Simulation summary

1. Sc4PtCu2Al (R-3m): r2SCAN atomic volume 17.8 Å³ per atom
2. MnNi2F6 (P-31m): r2SCAN+U band gap pressure coefficient -41.4 meV/GPa, computed dE_g/d ln V 4.16 eV, computed change in the smallest direct energy gap per unit volumetric strain 4.15 eV, slope of ln(magnetic moment) vs. ln(volume) 0.08, modulus of hydrostatic compression 100 GPa
3. VKRb2F6 (P-1): r2SCAN+U ΔE to next VB (same spin) 0.00 eV
4. C10H8AgN2O10V4 (P-1): r2SCAN+rVV10 V_zz(Ag) -24.7 ×10²¹ V/m², EFG asymmetry (Ag) 0.30
5. C12H8Eu2N4O14 (C2/c): r2SCAN+rVV10 G 15.2 GPa, elastic modulus 38.7 GPa, Poisson's ratio ν 0.27, mass density 2.74 g cm⁻³, modulus of hydrostatic compression 25.3 GPa, universal anisotropy index A^U 3.7
6. Sr3Th2PuAs6 (C2/m): r2SCAN+rVV10 V_zz(Th) 7.57 ×10²¹ V/m², EFG asymmetry (Th) 0.10, magnitude of C_Q(Th) 569 MHz, highest pure quadrupole resonance frequency of thorium 171 MHz
7. LaNi2Ir (R-3m): r2SCAN avg. Bader vol. (La) 21.8 Å^3, avg. Bader vol. (Ni) 13.9 Å^3, avg. Bader vol. (Ir) 23.7 Å^3
8. TaAm3NaO6 (R-3c): r2SCAN energy above the convex hull 12 meV per atom, cohesive energy 5.87 eV per atom, mass density 11 g cm⁻³, formation energy with SOC -2.846 eV per atom
9. VNb2Ge6 (C222): r2SCAN elastic stiffness C11 286 GPa, elastic stiffness C12 60.5 GPa, elastic stiffness C13 67.9 GPa, elastic stiffness C22 272 GPa, elastic stiffness C23 67.8 GPa, elastic stiffness C33 355 GPa
10. Zn2PbBr6 (C2/c): r2SCAN+rVV10 V_zz(Pb) 6.95 ×10²¹ V/m², EFG asymmetry (Pb) 0.46, V_zz(Zn) 1.01 ×10²¹ V/m², EFG asymmetry (Zn) 0.49, magnitude of C_Q(Zn) 2.99 MHz, highest pure quadrupole resonance frequency of zinc 0.859 MHz
11. Al5IrHf (P4/mmm): r2SCAN Drude plasma energy ħΩ_p 5.43 eV, Fermi velocity v_F (rms) 7.89 ×10⁵ m/s, resistivity–mean free path product (ρλ) 13.6 ×10⁻¹⁶ Ω m², smallest intraband plasma frequency 4.19 eV, maximum Drude plasma frequency 5.95 eV, ρλ product along the best axis 11.4 ×10⁻¹⁶ Ω m²
12. Ga3MnY3 (C2/m): r2SCAN average partial charge on yttrium by Bader partitioning 1.56 e, average partial charge on manganese by Bader partitioning -0.15 e, average partial charge on gallium by Bader partitioning -1.51 e